Calculated properties

BaScB₂O₆ [R-3, #148], Ge_{B} center, 1 of 8 replaced; r2SCAN; lattice parameter a 5.217 Å; c-axis length 16.98 Å; average of the 3 shortest interatomic distances from the doping site 1.679 Å; relative change in volume per atom 1.926 %
PbSn₂ZnS₄ [P1, #1], Ga_{Zn} center, 1 of 4 replaced; r2SCAN; lattice parameter a 3.919 Å; unit-cell edge length b 6.995 Å; c-axis length 8.032 Å; average of the 4 shortest interatomic distances from the doping site 2.307 Å; relative change in volume per atom 0.127 %
Mg₃Y₃PtPd₂ [P-62m, #189]; r2SCAN; lattice parameter a 7.364 Å; c-axis length 4.130 Å; D_calc 6.400 g/cm³; average distance from each atom to its closest neighbor 2.847 Å; minimum distance between any two atoms 2.732 Å
Pb8Se5Te3 [C2/m]; r2SCAN; lattice parameter a 7.731 Å; unit-cell edge length b 4.462 Å; c-axis length 29.24 Å
CaMnIn₄Se₈ [R3m, #160], S_{Se} center (next to 4 In), 1 of 16 replaced; r2SCAN; lattice parameter a 8.150 Å; c-axis length 19.68 Å; average of the 4 shortest interatomic distances from the doping site 2.742 Å; relative change in volume per atom -0.906 %
CaWO₄ [C2/c, #15], Ba_{Ca} center, 1 of 4 replaced; r2SCAN; lattice parameter a 7.562 Å; unit-cell edge length b 11.62 Å; c-axis length 5.350 Å; average of the 8 shortest interatomic distances from the doping site 2.649 Å; relative change in volume per atom 7.291 %
Sc₂Co₃Si [P6₃/mmc, #194], In_{Si} center, 1 of 6 replaced; r2SCAN; lattice parameter a 5.006 Å; c-axis length 7.509 Å; average of the 6 shortest interatomic distances from the doping site 2.539 Å; relative change in volume per atom 2.209 %
Ti2V2Cu [Fmmm]; r2SCAN; lattice parameter a 4.308 Å; unit-cell edge length b 4.304 Å; c-axis length 15.47 Å; D_calc 6.046 g/cm³; average distance from each atom to its closest neighbor 2.623 Å; mean Cu–neighbor distance (8 nearest neighbors) 2.680 Å
Y₅Ga₂Sn [Fmmm, #69], Sb_{Sn} center, 1 of 4 replaced; r2SCAN; lattice parameter a 11.16 Å; unit-cell edge length b 11.18 Å; c-axis length 13.66 Å; average of the 10 shortest interatomic distances from the doping site 3.348 Å; relative change in volume per atom -0.190 %
CoAgAl₃ [P3m1, #156], Sn_{Al} center (8-fold site), 1 of 18 replaced; r2SCAN; lattice parameter a 4.163 Å; c-axis length 5.143 Å; average of the 8 shortest interatomic distances from the doping site 2.764 Å; relative change in volume per atom 1.502 %
HfS₂Br₂, two-dimensional (2D) nanosheet; HSE06; lattice parameter a 6.767 Å; unit-cell edge length b 11.97 Å; geometric thickness (center to center of the outermost atoms) 3.937 Å
Zr5In3 [Cmmm], Mg substituting for In (next to 4 In and 8 Zr), 16.7% Mg; r2SCAN; lattice parameter a 8.953 Å; unit-cell edge length b 8.869 Å; c-axis length 4.476 Å; average of the 12 shortest interatomic distances from the doping site 3.173 Å; relative change in volume per atom -0.252 %